Simulation summary

Calculations on trigonal InAlAsBi (P3m1) (at the lattice parameters of InAlAsSb) with MACE-MPA-0 (machine-learned potential) (remark: without LO-TO splitting) yield a top zone-centre optical mode of 290 1/cm.

Calculations on monoclinic Pb2Cd2SSe3 (Pm) with PET-OMat-S (machine-learned potential) yield a formation enthalpy of -0.51 eV/atom.

Calculations on monoclinic Ru2GeSi (P21) with MACE-MPA-0 (machine-learned potential) yield a lowest zone-centre optic mode frequency (negative when imaginary) of 122.0 1/cm.

Calculations on a freestanding sheet of WMoS2Se2 (in-plane strain: +1.5%, biaxial) with Stillinger-Weber (force field) yield an E_strained − E_unstrained of 5.826 meV atom⁻¹ and a mean in-plane 2D stress (positive = tensile) of 2.014 N/m.